Simulation summary

Calculations on Rb6Si2O7 in P21/c with DFT (r2SCAN) yield a magnetization M of 0.00 μ_B/atom. With hybrid DFT (HSE06), we obtain for WTe3O12 in P-1 a magnetization M of 0.00 μ_B/atom. Calculations on KLuGe2O6 in C2/c with r2SCAN+rVV10 yield a magnetization M of 0.00 μ_B/atom. With DFT (r2SCAN), we obtain for ScFe10Si2 in Immm a magnetization M of 1.81 μ_B/atom. Calculations on Bi3InTe4 in Pm with r2SCAN+rVV10 yield a magnetization M of 0.00 μ_B/atom. With DFT (r2SCAN), we obtain for Pt7Sn8TcS8 in P1 a magnetization M of 0.00 μ_B/atom. With DFT (r2SCAN), we obtain for Ti6Sn2N in P-3m1 (remark: the magnetic order is undecided) a magnetization M of 0.00 μ_B/atom. Calculations on Tm2MoO6 in C2/c with DFT (r2SCAN) (remark: 4f moments left out) yield a magnetization M of 0.00 μ_B/atom. With DFT (r2SCAN), we obtain for CaFe2O4-type NaTi2O4 (remark: the magnetic order is undecided) a magnetization M of 0.14 μ_B/atom. Calculations on SnHPO3 in Cc with DFT (r2SCAN) yield a magnetization M of 0.00 μ_B/atom. Calculations on Tl2ZrBr6 in R-3 with r2SCAN+rVV10 yield a magnetization M of 0.00 μ_B/atom. With DFT (r2SCAN), we obtain for Rh5Pt2 in C2/m a magnetization M of 0.00 μ_B/atom. Calculations on TiOsP in P-62m with DFT (r2SCAN) yield a magnetization M of 0.00 μ_B/atom. With DFT (r2SCAN), we obtain for Ru2Si3 in Pbcn a magnetization M of 0.00 μ_B/atom. With HSEsol, we obtain for CaCd8Zn7Te12Se4 in P1 a magnetization M of 0.00 μ_B/atom. With r2SCAN+rVV10, we obtain for Ba3Rh4Ge16 in I4/mmm a magnetization M of 0.00 μ_B/atom.